Calculated properties

Q: What does ωB97M-V//ωB97X-D3(BJ) give for the gas-phase dissociation WCl5(PMe3) → WCl4(PMe3) + Cl (remark: not checked against measurements)?
A: The bond strength (BDE, 0 K) is 2.55 eV.

Q: What does PBE0-D3(BJ)//ωB97X-D3(BJ) give for cleavage of the Mo(CO)(PF3)–CO bond in gas-phase Mo(CO)2(PF3) (remark: not checked against measurements; a ground state's spin is unsure)?
A: The bond strength (BDE, 0 K) is 2.81 eV.

Task: estimate the B2GP-PLYP-D3(BJ)//ωB97X-D3(BJ) result for the gas-phase dissociation Me2CO → CH3CO + CH3 (parent molecule: acetone) (remark: not checked against measurements).
Answer: bond strength (BDE, 0 K) 3.47 eV

Q: What does PBE0-D3(BJ)//ωB97X-D3(BJ) give for cleavage of the W(CO)5–C2H4 bond in gas-phase W(C2H4)(CO)5 (remark: not checked against measurements)?
A: The bond strength (BDE, 0 K) is 1.46 eV.

Task: estimate the CCSD(T)//ωB97X-D3(BJ) result for the reaction SiCl2(OH2)(g) → SiCl(OH2)(g) + Cl(g) (remark: not checked against measurements).
Answer: bond strength (BDE, 0 K) 4.43 eV

Task: estimate the PBE0-D3(BJ)//ωB97X-D3(BJ) result for the gas-phase dissociation BBr3(thf) → BBr2(thf) + Br (thf: tetrahydrofuran) (remark: not checked against measurements).
Answer: bond strength (BDE, 0 K) 4.06 eV

Q: What does B2GP-PLYP-D3(BJ)//ωB97X-D3(BJ) give for the reaction GeOCl(g) → GeO(g) + Cl(g) (remark: not checked against measurements)?
A: The bond strength (BDE, 0 K) is 1.10 eV.

Q: What does ωB97M-V//ωB97X-D3(BJ) give for the reaction SiOCl(g) → SiCl(g) + O(g) (remark: not checked against measurements)?
A: The bond strength (BDE, 0 K) is 5.55 eV.